Simulation summary

MoSi2-type TaNi2(110) deposited on rhombohedral Bi2Te3(0001)
functional: r²SCAN+rVV10
remark: this method failed a lab check: work of separation
work of separation W_sep: 1.50 J m⁻²

cubic TmAu(111) deposited on rhombohedral Sb2Te3(0001)
functional: r²SCAN+rVV10
remark: this method failed a lab check: work of separation
work of separation W_sep: 2.33 J m⁻²